D022 tantalum trialuminide, +2% (001) biaxial strain, out-of-plane dimension fixed by EAM (force field) -> lowest optical phonon at the zone centre (negative if imaginary) 107.8 cm⁻¹
AgAl4 (No. 139) by HSE06 -> lowest optical phonon at the zone centre (negative if imaginary) 61.21 cm⁻¹
D03 Fe3Ga (Fm-3m) by HSE12 (remark: doubtful) -> lowest optical phonon at the zone centre (negative if imaginary) 150.2 cm⁻¹
Cu3Ir (No. 139) by optB88-vdW -> lowest optical phonon at the zone centre (negative if imaginary) 132.4 cm⁻¹
skippenite (Bi2Se2Te) (No. 166), +1.5% (0001) biaxial strain, out-of-plane dimension fixed by GFN1-xTB (tight binding) -> lowest optical phonon at the zone centre (negative if imaginary) 50.85 cm⁻¹
AgGaMg2Te4 (No. 121), uniaxial strain ε = +3% along [001] by PBEsol -> lowest optical phonon at the zone centre (negative if imaginary) 38.22 cm⁻¹
Ca2O4Pt (No. 55) by r2SCAN -> lowest optical phonon at the zone centre (negative if imaginary) 97.81 cm⁻¹
Ga2O5Zn2 (No. 160) by r2SCAN -> lowest optical phonon at the zone centre (negative if imaginary) 64.28 cm⁻¹
CuAu-I-type MnPd by PET-OMat-S (machine-learned potential) (remark: not the ground state) -> lowest optical phonon at the zone centre (negative if imaginary) 183.8 cm⁻¹
PbCl2 (P21/m), +1% biaxial strain in the (100) plane by vdW-DF2 -> lowest optical phonon at the zone centre (negative if imaginary) 39.26 cm⁻¹
CGe3Pb4 (No. 115) by r2SCAN (remark: metallic, and in good metals electrons carry most of the heat; the lattice part leaves out scattering by electrons, so may be too high) -> lowest optical phonon at the zone centre (negative if imaginary) 27.67 cm⁻¹, mean lattice thermal conductivity at 300 K 6.113 W/(m K), lattice thermal conductivity across the c axis at 300 K 6.664 W/(m K), lattice thermal conductivity along the c axis at 300 K 5.012 W/(m K), mean lattice thermal conductivity at 300 K with a single isotope of each element 6.214 W/(m K)
PbSe2 (lead diselenide) (No. 140), uniaxial strain ε = +0.75% along [100] by PBEsol -> lowest optical phonon at the zone centre (negative if imaginary) -47.92 cm⁻¹
MgHgTe2 (Pmn21), at 4 GPa by HSE06 -> lowest optical phonon at the zone centre (negative if imaginary) 16.34 cm⁻¹
InMgSnZn (No. 156) by PET-MAD-S 1.6 (machine-learned potential) -> lowest optical phonon at the zone centre (negative if imaginary) 69.37 cm⁻¹
B2NiY (No. 38), at a pressure of 2 GPa by HSE06 -> lowest optical phonon at the zone centre (negative if imaginary) 146.8 cm⁻¹
Mg2InN (R-3m) by HSE06 -> lowest optical phonon at the zone centre (negative if imaginary) 41.72 cm⁻¹